Simulation summary

- shorted FeCAP made of (001)-oriented Pca21 HfO2 and Mo(110) electrodes, 8-cation-layer film, bcc Mo coherently strained to the film, atomically sharp interfaces, monodomain, polarization referenced to cubic fluorite, top interface: −1/2 O and +1/2 N per outermost cation, polarization toward the top interface: LDA on r²SCAN+rVV10 geometries (remark: not checked against measurements; includes any change in the interface's reconstruction) energy change from the stoichiometric interface (relative to O2 and N2 at 0 K, uncorrected) 2.02 eV per O replaced